Computed values

tetragonal GeS₂(001) surface in P4₂/nmc was studied in HSE06, as a correction to r2SCAN+rVV10, where its ionisation energy by HSE06 equals 6.37 eV and its electron affinity by HSE06 equals 4.02 eV.